Calculated properties

formula & symmetry & theory & DOS near EF (about ±0.2 eV) [states/eV per atom] \\
\hline
NbSi2C3 & Imm2 & hybrid DFT (HSE06) & 0.299 \\